First-principles data

Calculations on In replacing Si at the interface between C49-TiSi2(021) and Si(110) (1.19×10¹⁴ cm⁻²) with DFT (r2SCAN) (remark: a lone dopant may differ; an idealized interface; this method failed its lab check) yield a change in electron barrier height upon doping of -0.11 eV.
Calculations on Te_P substitutional defect at the interface between Au(001) and InP(001) (1.43×10¹⁴ cm⁻²) with DFT (r2SCAN) (remark: the Fermi level reaches a band edge; a lone dopant may differ; an idealized interface; this method failed its lab check on Si and Ge) yield a change in electron barrier height upon doping of -0.32 eV.
With DFT (r2SCAN), we obtain for substitutional As on the Si site at the TiC(111)/4H-SiC(000-1) interface (0.76×10¹⁴ cm⁻²) (remark: a nearly equal site gives another shift; the Fermi level reaches a band edge; an idealized interface; this method failed its lab check on Si and Ge) a change in electron barrier height upon doping of -0.46 eV.
Calculations on As in place of Si at the interface of NiSi(100) on Si(111) (1.3×10¹⁴ per cm²) with DFT (r2SCAN) (remark: a nearly equal site gives another shift; an idealized interface; this method failed its lab check) yield a change in electron barrier height upon doping of -0.02 eV.
With hybrid DFT (HSE06), we obtain for C54-TiSi2(010)//Si(001) interface, S on Si site (1.35×10¹⁴ cm⁻²) (remark: an idealized interface; the same calculation in r2SCAN failed its lab check) a change in electron barrier height upon doping of -0.08 eV.
With hybrid DFT (HSE06), we obtain for substitutional Se on the Ge site at the TiGe2(010)/Ge(001) interface (1.24×10¹⁴ cm⁻²) (remark: an idealized interface; the same calculation in r2SCAN failed its lab check) a change in electron barrier height upon doping of 0.02 eV.
Calculations on substitutional As on the Si site at the TiN(111)/4H-SiC(0001) interface (3.05×10¹⁴ cm⁻²) with DFT (r2SCAN) (remark: carriers limit the shift; a lone dopant may differ; an idealized interface; this method failed its lab check on Si and Ge) yield a change in electron barrier height upon doping of -1.34 eV.
With DFT (r2SCAN), we obtain for MoSi2(110) film on Si(111) substrate, Pt on the Mo site at the interface (1.95×10¹⁴ cm⁻²) (remark: another sort of site lies lower; a nearly equal site gives another shift; a lone dopant may differ; an idealized interface; this method failed its lab check) a change in electron barrier height upon doping of -0.11 eV.
Calculations on Sb in place of Si at the interface of C49-TiSi2(010) on Si(001) (0.84×10¹⁴ per cm²) with DFT (r2SCAN) (remark: an idealized interface; this method failed its lab check) yield a change in electron barrier height upon doping of 0.03 eV.
Calculations on interstitial hydrogen segregated at the NiGe(101)/Ge(111) interface (1.79×10¹⁴ cm⁻²) with hybrid DFT (HSE06) (remark: a coarse k-mesh; an idealized interface; the same calculation in r2SCAN failed its lab check) yield a change in electron barrier height upon doping of 0.16 eV.
With DFT (r2SCAN), we obtain for C in place of N at the interface of Pt(001) on GaN(0001) (1.42×10¹⁴ per cm²) (remark: an idealized interface; this method failed its lab check on Si and Ge) a change in electron barrier height upon doping of -0.04 eV.
With hybrid DFT (HSE06), we obtain for gallium replacing silicon at the interface between CoSi2(001) and Si(001), with half a layer of cobalt (1.69×10¹⁴ cm⁻²) (remark: an idealized interface; the same calculation in r2SCAN failed its lab check) a change in electron barrier height upon doping of 0.06 eV.
With hybrid DFT (HSE06), we obtain for interstitial chlorine segregated at the HfSi2(010)/Si(001) interface (1.69×10¹⁴ cm⁻²) (remark: another sort of site lies lower; a lone dopant may differ; an idealized interface; the same calculation in r2SCAN failed its lab check) a change in electron barrier height upon doping of 0.14 eV.
Calculations on B in place of Ge at the interface of NiGe(001) on Ge(001) (1.03×10¹⁴ per cm²) with hybrid DFT (HSE06) (remark: another sort of site lies lower; the Fermi level reaches a band edge; a coarse k-mesh; an idealized interface; the same calculation in r2SCAN failed its lab check) yield a change in electron barrier height upon doping of -0.01 eV.
Calculations on interstitial fluorine impurity at the interface between Al(001) and Si(001) (1.69×10¹⁴ cm⁻²) with hybrid DFT (HSE06) (remark: another sort of site lies lower; a lone dopant may differ; an idealized interface; the same calculation in r2SCAN failed its lab check) yield a change in electron barrier height upon doping of -0.01 eV.
Calculations on O as an interstitial at the interface of NiGe(101) on Ge(111) (0.9×10¹⁴ per cm²) with DFT (r2SCAN) (remark: another sort of site lies lower; the Fermi level reaches a band edge; an idealized interface; this method failed its lab check) yield a change in electron barrier height upon doping of 0.03 eV.
Calculations on B impurity on a mixed (Ge,Si) site at the interface between Ti5Si3(0001) and Si0.5Ge0.5(111) (1.88×10¹⁴ cm⁻²) with hybrid DFT (HSE06) (remark: another sort of site lies lower; an idealized interface; the same calculation in r2SCAN failed its lab check) yield a change in electron barrier height upon doping of -0.06 eV.
With hybrid DFT (HSE06), we obtain for Co in place of Ti at the interface of C49-TiSi2(010) on Si(001) (1.69×10¹⁴ per cm²) (remark: another sort of site lies lower; a lone dopant may differ; an idealized interface; the same calculation in r2SCAN failed its lab check) a change in electron barrier height upon doping of 0.07 eV.
With DFT (r2SCAN), we obtain for NiSi(100) film on Si(111) substrate, La on the Ni site at the interface (1.3×10¹⁴ cm⁻²) (remark: another sort of site lies lower; an idealized interface; this method failed its lab check) a change in electron barrier height upon doping of -0.04 eV.
With hybrid DFT (HSE06), we obtain for substitutional Mo on the Ni site at the NiGe(001)/Ge(001) interface (1.03×10¹⁴ cm⁻²) (remark: the Fermi level reaches a band edge; a coarse k-mesh; an idealized interface; the same calculation in r2SCAN failed its lab check) a change in electron barrier height upon doping of -0.07 eV.
With DFT (r2SCAN), we obtain for bismuth replacing silicon at the interface between CoSi2(001) and Si(001), with half a layer of cobalt (0.84×10¹⁴ cm⁻²) (remark: an idealized interface; this method failed its lab check) a change in electron barrier height upon doping of -0.02 eV.
Calculations on F as an interstitial at the interface of TiN(111) on 4H-SiC(0001) (3.05×10¹⁴ per cm²) with DFT (r2SCAN) (remark: an idealized interface; this method failed its lab check on Si and Ge) yield a change in electron barrier height upon doping of 0.47 eV.
Calculations on Ga in place of Si at the interface of Y3Si5(0001) on Si(111) (1.3×10¹⁴ per cm²) with DFT (r2SCAN) (remark: a nearly equal site gives another shift; an idealized interface; this method failed its lab check) yield a change in electron barrier height upon doping of 0.22 eV.
Calculations on substitutional Sb on the Si site at the ZrSi2(010)/Si(001) interface (0.42×10¹⁴ cm⁻²) with DFT (r2SCAN) (remark: an idealized interface; this method failed its lab check) yield a change in electron barrier height upon doping of 0.00 eV.